Simulation summary

* amorphous InGaZnO4, Ga atom (bonded to 4 O; 2.66 Å from the defect) at interstitial H (charge -1; as a hydroxyl; nearest metals In at 2.5 Å, Ga at 2.6 Å, Ga at 2.7 Å, In at 2.8 Å and Ga at 2.9 Å): r2SCAN (remark: such values missed their lab check; a learned potential made the glass; metals trap two of the electrons, and in HSE06 such forms are almost never as stable as charge +1) quadrupole coupling C_Q of ⁷¹Ga 26.1 MHz, field-gradient asymmetry η 0.73